Calculated properties

crystal; space group; case; functional; result
Ti4Sc3Ge2N10; P-3m1; spin-orbit: if heavy; r²SCAN; resistivity at 300 K of a square wire 8 nm wide in r2SCAN, with any correction for spin-orbit coupling 35.0 μΩ cm
Al2ScB6; P6/mmm; spin-orbit: if heavy; r²SCAN; resistivity at 300 K of a square wire 8 nm wide in r2SCAN, with any correction for spin-orbit coupling 18.1 μΩ cm
scandium monoxide (ScO); Pmmn; -; r²SCAN; "resistivity at 300 K of a square wire 8 nm wide in r2SCAN, with any correction for spin-orbit coupling 48.7 μΩ cm; Drude lifetime of the electrons at 300 K in r2SCAN, with any correction for spin-orbit coupling 22.5 fs; phonon-limited resistivity at 77 K by Ziman's formula in r2SCAN, with any correction for spin-orbit coupling 2.90 μΩ cm; plasma energy in r2SCAN, with any correction for spin-orbit coupling 2.30 eV; rise of the phonon-limited resistivity with temperature at 300 K 0.442 % per K; ratio of the highest to the lowest resistivity by direction in r2SCAN, with any correction for spin-orbit coupling 3.83"
AlTi2C; P6_3/mmc; -; r²SCAN; "resistivity at 300 K of a square wire 8 nm wide in r2SCAN, with any correction for spin-orbit coupling 19.0 μΩ cm; Drude lifetime of the electrons at 300 K in r2SCAN, with any correction for spin-orbit coupling 24.0 fs; phonon-limited resistivity at 77 K by Ziman's formula 1.14 μΩ cm; plasma energy in r2SCAN, with any correction for spin-orbit coupling 3.48 eV; rise of the phonon-limited resistivity with temperature at 300 K in r2SCAN, with any correction for spin-orbit coupling 0.442 % per K; ratio of the highest to the lowest resistivity by direction in r2SCAN, with any correction for spin-orbit coupling 11.71"
GaZn2Ni2; P-3m1; spin-orbit: if heavy; r²SCAN; resistivity at 300 K of a square wire 8 nm wide in r2SCAN, with any correction for spin-orbit coupling 17.6 μΩ cm
Mn5Si3-type Y5Si3; -; -; r²SCAN; "resistivity at 300 K of a square wire 8 nm wide in r2SCAN, with any correction for spin-orbit coupling 171.0 μΩ cm; Drude lifetime of the electrons at 300 K in r2SCAN, with any correction for spin-orbit coupling 12.9 fs; phonon-limited resistivity at 77 K by Ziman's formula in r2SCAN, with any correction for spin-orbit coupling 22.72 μΩ cm; plasma energy in r2SCAN, with any correction for spin-orbit coupling 1.70 eV; rise of the phonon-limited resistivity with temperature at 300 K in r2SCAN, with any correction for spin-orbit coupling 0.360 % per K; ratio of the highest to the lowest resistivity by direction in r2SCAN, with any correction for spin-orbit coupling 1.09"
GaY4Se3; I4/mmm; spin-orbit: if heavy; r²SCAN; resistivity at 300 K of a square wire 8 nm wide in r2SCAN, with any correction for spin-orbit coupling 54.5 μΩ cm
NbSc2B5; Cmcm; spin-orbit: if heavy; r²SCAN; resistivity at 300 K of a square wire 8 nm wide in r2SCAN, with any correction for spin-orbit coupling 18.0 μΩ cm
Ti2NbB6; C2/m; -; r²SCAN; "resistivity at 300 K of a square wire 8 nm wide in r2SCAN, with any correction for spin-orbit coupling 18.5 μΩ cm; Drude lifetime of the electrons at 300 K in r2SCAN, with any correction for spin-orbit coupling 23.7 fs; phonon-limited resistivity at 77 K by Ziman's formula 0.24 μΩ cm; plasma energy in r2SCAN, with any correction for spin-orbit coupling 5.76 eV; rise of the phonon-limited resistivity with temperature at 300 K in r2SCAN, with any correction for spin-orbit coupling 0.519 % per K; ratio of the highest to the lowest resistivity by direction in r2SCAN, with any correction for spin-orbit coupling 1.19"
Al4Cu; I4/m; spin-orbit: if heavy; r²SCAN; resistivity at 300 K of a square wire 8 nm wide in r2SCAN, with any correction for spin-orbit coupling 12.7 μΩ cm
YNiC2; Amm2; -; r²SCAN; "resistivity at 300 K of a square wire 8 nm wide in r2SCAN, with any correction for spin-orbit coupling 44.5 μΩ cm; Drude lifetime of the electrons at 300 K in r2SCAN, with any correction for spin-orbit coupling 7.6 fs; phonon-limited resistivity at 77 K by Ziman's formula in r2SCAN, with any correction for spin-orbit coupling 8.20 μΩ cm; plasma energy in r2SCAN, with any correction for spin-orbit coupling 3.21 eV; rise of the phonon-limited resistivity with temperature at 300 K in r2SCAN, with any correction for spin-orbit coupling 0.405 % per K; ratio of the highest to the lowest resistivity by direction in r2SCAN, with any correction for spin-orbit coupling 3.97"
Al2ZnNi3; P4/mmm; spin-orbit: if heavy; r²SCAN; resistivity at 300 K of a square wire 8 nm wide in r2SCAN, with any correction for spin-orbit coupling 16.5 μΩ cm